Simulation summary

pristine copper (111) substrate, surface Cu atom (bonded to 9 Cu, and to C of the adsorbate; level with the adsorbate-free surface's top heavy atom; one of 3 alike) beside intact adsorbed C2H5, at a coverage of 1.14/nm²
functional: PBEsol ΔSCF on r²SCAN+rVV10 geometries
core-level Cu 2p3/2 binding energy (from the Fermi level, calibrated to one measured line): 932.64 eV
core-level Cu 2p3/2 binding-energy shift (relative to the substrate's own line): -0.17 eV